DFT results

- monoclinic VZrSe4 (space group Pc): DFT-LDA (remark: doubtful: it includes the strain energy of another functional's geometry) E_form -0.90 eV per atom
- monoclinic Ga2NAs (space group Cm): GGA-PBEsol E_form -0.24 eV per atom
- orthorhombic AlBN2 (space group Amm2): PET-OMAD-S (machine-learned potential) (remark: doubtful: it includes the strain energy of another functional's geometry) E_form -0.86 eV per atom
- cubic Ge5C3 (space group P-43m): PET-OMat-S (machine-learned potential) E_form 0.57 eV per atom
- Re3S5Se, sheet: PET-OMAD-S (machine-learned potential) E_form -0.36 eV per atom
- TiPd4AlI2 (space group Imm2): PBE+D3(BJ) E_form -0.53 eV per atom
- FeSi2 (space group P4/mmm): GGA-PBEsol E_form -0.49 eV per atom [experimental value: formation enthalpy = -77.8 kJ/mol (tetragonal)]
- hexagonal ReSnTe4 (space group P-6m2): GGA-PBEsol (remark: doubtful: it includes the strain energy of another functional's geometry) E_form 0.16 eV per atom